First-principles data

When Ca2Rh3Al (R-3m, no. 166) is calculated with HSE06, the density of states within about 0.2 eV of the Fermi energy is 0.352 states/eV per atom.